## Ti5Si3(10-10) (P63/mcm) on a BiVO4(010) (C2/c) substrate
r²SCAN+rVV10 with HSE06 band edges results
remark: this method failed a lab check: a barrier's change between two metals on one substrate
n-SBH: 0.22 eV

## LaBiO4 in C2/c, holes
HSE06 + spin-orbit coupling results
S at carrier concentration 1e+18 cm⁻³ and T = 300 K: 726 uV/K
S at carrier concentration 1e+19 cm⁻³ and T = 300 K: 528 uV/K
S at carrier concentration 1e+20 cm⁻³ and T = 300 K: 332 uV/K
S at carrier concentration 1e+21 cm⁻³ and T = 300 K: 154 uV/K

## dibarium trisilicate (Ba2Si3O8) in P21/c, vanadium at the Si position, Wyckoff position 4e at (0.15, 0.18, 0.39)
r²SCAN with HSE06 band edges results
charge-state transition level (0/1+) referenced to the VBM: 3.31 eV
charge-state transition level (0/1+) under the CBM: 2.99 eV
charge-state transition level (1-/0) referenced to the VBM: 4.85 eV
charge-state transition level (1-/0) under the CBM: 1.45 eV

## V2RuIr in P21/m
r²SCAN results
paramagnetic Curie temperature θp: 53 K

## CrMnSb2 in P-3m1
r²SCAN + spin-orbit coupling results
μ_orb of Cr (spins ∥ c): -0.009 μB
μ_orb of Mn (spins ∥ c): 0.028 μB
μ_orb of Sb (spins ∥ c): 0.012 μB
chromium orbital moment m_orb for S ∥ a: -0.001 μB
manganese orbital moment m_orb for S ∥ a: 0.039 μB
antimony orbital moment m_orb for S ∥ a: 0.012 μB

## MnPS in Pmn21
r²SCAN + spin-orbit coupling results
μ_orb of Mn (spins ∥ c): 0.007 μB
manganese orbital moment m_orb for S ∥ a: 0.006 μB

## NaAg2SnF8 in P2/m
r²SCAN+rVV10 shifted to the HSE06 gap results
absorption coefficient at 589 nm from direct transitions: 1.2 per μm
η_max of an ideal 0.5 μm thick solar cell (direct transitions only): 16.6 %

## Cs2TcIBr5 in I4mm
r²SCAN + spin-orbit coupling results
μ_orb of Tc (spins ∥ c): 0.023 μB
technetium orbital moment m_orb for S ∥ a: 0.053 μB

## In0.0625Al0.9375As/In0.5Al0.5P on GaAs(110)
HSE06 + spin-orbit coupling results
Ec(In0.5Al0.5P) - Ec(In0.0625Al0.9375As): 0.057 eV

## SrAuZn in C2/m
r²SCAN results
Au NQCC (absolute value): 151 MHz
highest ν_NQR(Au): 77.9 MHz

## Ti3Au2Zn4 in C2/m, 197Au Mössbauer spectrum
r²SCAN results
quadrupole splitting ΔEQ of Au: 2.24 mm/s
gold electric field gradient (Vzz): 21.1 ×10²¹ V/m²
EFG asymmetry parameter η at the Au site: 0.11

## C2/m Ni3Sn4(100) on Pnna SnWO4(100)
r²SCAN+rVV10 results
remark: this method failed a lab check: work of separation
work of separation per unit area: 0.55 J/m^2

## I4/mcm CuAl2(211) on P4/nmm BiOF(001)
r²SCAN+rVV10 with HSE06 band edges results
remark: this method failed a lab check: a barrier's change between two metals on one substrate
n-SBH: 0.51 eV

## HfCrAl in Imma
r²SCAN + spin-orbit coupling results
magnetic anisotropy energy density: 1.11 MJ/m³
E_MAE: 0.35 meV per magnetic atom

## BaCaMgSb2 in Cmc21
r²SCAN + spin-orbit coupling results
remark: The undoped crystal's own electrons and holes change the coefficient by 10 μV/K or more up to 10¹⁸ per cm³ at 600 K and up to 10¹⁹ at 900 K, and the second set's often at heavier doping and lower temperature too. Those values hang on the gap, and on giving electrons and holes the same relaxation time. r2SCAN usually makes a gap too narrow. HSE06 gives these bands a gap of 0.63 eV
S (undoped, 300 K): -28 uV/K
S (undoped, 600 K): -49 uV/K

## La2AuGa in P21/m
r²SCAN results
gold electric field gradient (Vzz): 33.8 ×10²¹ V/m²
EFG asymmetry parameter η at the Au site: 0.02
Au NQCC (absolute value): 447 MHz
highest ν_NQR(Au): 223 MHz

## CuMnIrS4 in Imma
r²SCAN + spin-orbit coupling results
manganese orbital moment m_orb for S ∥ a: -0.005 μB
orbital magnetic moment of manganese with spins along the b axis: -0.003 μB
orbital magnetic moment of iridium with spins along the b axis: 0.017 μB

## FeNi2GaN in P4/mmm
r²SCAN + spin-orbit coupling results
gallium orbital moment m_orb for S ∥ a: -0.001 μB

## LaRhTeO6 in P-31c, electrons
HSE06 + spin-orbit coupling results
S at carrier concentration 1e+18 cm⁻³ and T = 600 K: -794 uV/K
S at carrier concentration 1e+19 cm⁻³ and T = 600 K: -596 uV/K
S at carrier concentration 1e+20 cm⁻³ and T = 600 K: -397 uV/K
S at carrier concentration 1e+21 cm⁻³ and T = 600 K: -196 uV/K

## BaPdS2 in Cmcm, Pm on Pd's site
DD-RSH-CAM results
remark: further charges may be stable; 4f levels left out
charge-state transition level (0/1+) referenced to the VBM: 1.76 eV
charge-state transition level (0/1+) under the CBM: 0.19 eV

## AgInW2O8 in P2/c, Mg on In's site, in the growth that favours it most
r²SCAN with HSE06 band edges results
remark: further charges may be stable
formation energy (EF = Eg/2): 0.32 eV

## Lu2Ge2O7 in P-1, Mg on Lu's site, site 2i at 0.23 0.45 0.24, in the growth that favours it most
r²SCAN with HSE06 band edges results
remark: further charges may be stable
formation energy (EF = Eg/2): 0.37 eV

## AgMgVO4 in Pnma, neutral vacancy on the Mg sublattice, Mg-rich conditions
r²SCAN results
remark: ends as Ag on Mg's site beside a vacancy of Ag
defect formation energy: 7.05 eV

## SrAgP(10-10) (P63/mmc) covered by ScNiSb(100) (F-43m)
r²SCAN+rVV10 with HSE06 band edges results
remark: this method missed its lab check
Ev(ScNiSb) - Ev(SrAgP): 0.02 eV

## Ba2PtGe3 in Fmmm
r²SCAN results
platinum electric field gradient (Vzz): 31.7 ×10²¹ V/m²
EFG asymmetry parameter η at the Pt site: 0.02

## SrPtAuSn2 in P4/nmm, 197Au Mössbauer spectrum
r²SCAN results
quadrupole splitting ΔEQ of Au: -0.49 mm/s
gold electric field gradient (Vzz): -4.59 ×10²¹ V/m²
EFG asymmetry parameter η at the Au site: 0.00

## Ag(001) on NaCl(001) (rock salt structure)
r²SCAN+rVV10 results
interfacial distance: 2.96 angstrom

## WO(P2O7) in C2/m, S at the O position, 4i site, fractional coordinates 0.01, 0, 0.76, growth regime where this defect forms most readily
r²SCAN+rVV10 with HSE06 band edges results
defect formation energy ΔHD,q (q = +1, EF = EV): -0.67 eV
defect formation energy ΔHD,q (q = 0, EF = EV): 0.65 eV

## Sn2Sb2Te5 in P-3m1, electrons
r²SCAN + spin-orbit coupling results
remark: The undoped crystal's own electrons and holes change the coefficient by 10 μV/K or more up to 10²⁰ per cm³ at 300 K, up to 10²⁰ at 600 K and up to 10²¹ at 900 K, and the second set's often at heavier doping and lower temperature too. Those values, of which some even have their sign reversed, hang on the overlap, and on giving electrons and holes the same relaxation time. r2SCAN can close a real gap
peak τ-scaled power factor σS²/τ at room temperature: 16 ×10¹⁰ W/(m K² s)
peak τ-scaled power factor σS²/τ at 600 K: 30 ×10¹⁰ W/(m K² s)
peak τ-scaled power factor σS²/τ at 900 K: 32 ×10¹⁰ W/(m K² s)

## P4/mmm TiAl(110) on F-43m InSb(100)
r²SCAN+rVV10 with HSE06 band edges results
remark: this method failed a lab check: a barrier's change between two metals on one substrate
n-SBH: 0.04 eV
p-SBH: 0.02 eV

## Fe3PtN in Pm-3m, neutral vacancy on the Pt sublattice, Pt-rich conditions
r²SCAN results
remark: ends as Fe on Pt's site beside a vacancy of Fe
Δμ_tot: 0.2 μB

## NiSb2(010) (Pnnm) on a BaAu2P4(001) (Fddd) substrate
r²SCAN+rVV10 with HSE06 band edges results
remark: this method failed a lab check: a barrier's change between two metals on one substrate
n-SBH: 0.51 eV
p-SBH: 0.24 eV